First-principles data

PBEsol predicts that Ni3Sn-type CdMg3 has a density of states within about 0.2 eV of the Fermi level of 0.334 states/eV per atom.

PW91 gives the rock-salt NTi(001) surface (space group #225) (8.5 Å thick film) a density of states within about 0.2 eV of the Fermi level of 0.540 states/eV per atom.

PBEsol predicts that HfZr (space group #187) has a density of states within about 0.2 eV of the Fermi level of 0.907 states/eV per atom and a mean Fermi velocity of 3.042 10⁵ m/s.

LDA gives the AgAl5(001) surface (space group #10) (20.8 Å thick film) (remark: doubtful) a density of states within about 0.2 eV of the Fermi level of 0.361 states/eV per atom.

r²SCAN gives the (11-20) surface of TiNbAlC (space group P-6m2) (6.1 Å film) a density of states within about 0.2 eV of the Fermi level of 0.605 states/eV per atom.

PBEsol predicts that Co2PdSi6 (space group #164) has a density of states within about 0.2 eV of the Fermi level of 0.255 states/eV per atom.

r2SCAN+SOC gives the (0001) surface of Ni2In3 (space group P-3m1) (16.1 Å film) a density of states within about 0.2 eV of the Fermi level of 0.365 states/eV per atom.

r²SCAN gives L12 Pt3V a density of states within about 0.2 eV of the Fermi level of 0.917 states/eV per atom, a mean Fermi velocity of 3.117 10⁵ m/s, a spin polarisation near the Fermi level of 58.83 % and a largest spin moment on one atom of 1.720 μB. In experiments on Pt3V (phase not stated), the ordered moment is 1 μB (for V, 1.7 K, atomically ordered).

PBEsol predicts that the GeTeTh(100) surface (space group #139) (6.3 Å thick film) (remark: doubtful) has a density of states within about 0.2 eV of the Fermi level of 0.548 states/eV per atom.

PBE gives HfSi2Ti (space group #26) a density of states within about 0.2 eV of the Fermi level of 0.286 states/eV per atom.

PBE+D3(BJ) predicts that a free-standing 2D crystal of MoSTe (space group #156) (3 layers thick) (remark: doubtful) has a density of states within about 0.2 eV of the Fermi level of 0.109 states/eV per atom.

PBEsol predicts that the Mo2TaW(110) surface (space group #225) (6.7 Å thick film) (remark: doubtful) has a density of states within about 0.2 eV of the Fermi level of 1.051 states/eV per atom.

PBEsol gives the (110) surface of Ti2PdZn (space group P4/mmm) (6.8 Å film) a density of states within about 0.2 eV of the Fermi level of 1.617 states/eV per atom.

r²SCAN predicts that the (001) surface of Mn2SiGe (space group P21) (4.6 Å film) has a density of states within about 0.2 eV of the Fermi level of 0.524 states/eV per atom, a spin polarisation near the Fermi level of -12.96 % and a largest spin moment on one atom of 3.216 μB.

LDA (VWN) predicts that NbSe2 (space group #194) has a density of states within about 0.2 eV of the Fermi level of 0.859 states/eV per atom.

LDA gives a sheet of CeTe3 (space group Cmcm) (1 layer) (remark: doubtful) a density of states within about 0.2 eV of the Fermi level of 2.756 states/eV per atom.

PBE+D3(BJ) gives a free-standing 2D crystal of MoReS3Se (space group #6) (2 layers thick) a density of states within about 0.2 eV of the Fermi level of 0.466 states/eV per atom.

PBE+D3(BJ) gives HfTe2 (space group #164) a density of states within about 0.2 eV of the Fermi level of 0.301 states/eV per atom and a mean Fermi velocity of 5.072 10⁵ m/s.

r²SCAN gives the MoNiSi(110) surface (space group #216) (5.9 Å thick film) (remark: doubtful) a density of states within about 0.2 eV of the Fermi level of 0.498 states/eV per atom.

r2SCAN+rVV10 gives the CoFeNi(11-20) surface (space group #156) (6.3 Å thick film) a density of states within about 0.2 eV of the Fermi level of 0.856 states/eV per atom, a spin polarisation near the Fermi level of -66.40 % and a largest spin moment on one atom of 3.180 μB.

PBE predicts that the AlGa3La2Ni2(100) surface (space group #65) (8.5 Å thick film) has a density of states within about 0.2 eV of the Fermi level of 1.035 states/eV per atom.

PBE predicts that hexagonal MoP has a density of states within about 0.2 eV of the Fermi level of 0.380 states/eV per atom and a mean Fermi velocity of 6.344 10⁵ m/s.

PBEsol predicts that Co2Ga3Ir (space group #123) has a density of states within about 0.2 eV of the Fermi level of 0.421 states/eV per atom, a spin polarisation near the Fermi level of 25.15 % and a largest spin moment on one atom of 0.330 μB.

PBE gives LiMg2Ag (space group Fm-3m) a density of states within about 0.2 eV of the Fermi level of 0.344 states/eV per atom and a mean Fermi velocity of 10.38 10⁵ m/s.